DFT results

We ran r2SCAN meta-GGA on a neutral missing gold atom in AuHf<sub>2</sub> (I4/mmm, No. 139) (Au-rich) and found that its formation energy before relaxation is 2.42 eV.
We ran HSE06 hybrid DFT on the (001) surface of ordered Mg<sub>0.25</sub>Hg<sub>0.75</sub>Se (I-42m, No. 121) (terminated by half a plane of Hg over 2 Se, from the bulk band edges) and found that its electron affinity is 5.11 eV.
We ran HSE06 hybrid DFT on S on O's site in Nb2O5 (P1) (site 1a at 0.62 0.4 0.85) and found that its (4+/2+) transition level above the valence band is 1.85 eV and its (4+/2+) transition level below the conduction band is 1.20 eV.
We ran PBE0 on Ta on Hf's site next to a vacancy of Zr in HfZrO4 (Pc) (an ordered alloy) (remark: Ta_Hf–v_Zr can rearrange into a lower defect; v_Zr can rearrange into a lower defect) and found that its binding energy for (Ta<sub>Hf</sub>-V<sub>Zr</sub>)<sup>-</sup> from Ta<sub>Hf</sub><sup>+</sup> + V<sub>Zr</sub><sup>2-</sup> (positive = bound) is 0.68 eV, its binding energy for (Ta<sub>Hf</sub>-V<sub>Zr</sub>)<sup>3-</sup> from Ta<sub>Hf</sub><sup>+</sup> + V<sub>Zr</sub><sup>4-</sup> (positive = bound) is 0.95 eV and its binding energy for (Ta<sub>Hf</sub>-V<sub>Zr</sub>)<sup>4-</sup> from Ta<sub>Hf</sub><sup>0</sup> + V<sub>Zr</sub><sup>4-</sup> (positive = bound) is 0.32 eV.
When lithium incorporated on the zinc sublattice in PdZnSr<sub>2</sub>O<sub>5</sub> (Cmc2<sub>1</sub>, No. 36) is calculated with r²SCAN with HSE06 band edges (remark: further charges may be stable), the (+/−) transition level above the valence band is 0.66 eV and the (+/−) transition level below the conduction band is 1.26 eV.
We ran r2SCAN meta-GGA on Ru<sub>2</sub>Sm<sub>2</sub>O<sub>7</sub> (Fd-3m, No. 227) and found that its formation enthalpy is -2.40 eV atom⁻¹.
When a missing oxygen atom in cubic perovskite ZrBaO<sub>3</sub> is calculated with r²SCAN with HSE06 band edges (remark: further charges may be stable), the emission linewidth at 300 K for hole capture by the +1 charge state is 0.59 eV.
We ran HSE06 hybrid DFT on P vacancy in Ga3AlP4 (P-43m) (remark: further charges may be stable) and found that its (3+/+) transition level above the valence band is 0.31 eV, its (3+/+) transition level below the conduction band is 1.98 eV, its (+/−) transition level above the valence band is 1.29 eV, its (+/−) transition level below the conduction band is 1.00 eV, its (−/3−) transition level above the valence band is 2.11 eV and its (−/3−) transition level below the conduction band is 0.18 eV.